HSE06 gives the (110) surface of Fe5O8 in C2/m (4.8 Å film) (remark: doubtful) an EA of 4.97 eV.
HISS predicts that a (100) slab of Cl5 Fr2 O1 Ta1 in I4mm, #107 (3.5 Å slab) has an EA of 2.97 eV.
r²SCAN gives the (001) surface of RbSrCl3 in Pnma (3.8 Å film) an EA of 1.57 eV.
HSEsol predicts that a (100) slab of Ag1 Se3 Sr1 Y1 in P21/m, #11 (8.0 Å slab) has an EA of 3.91 eV.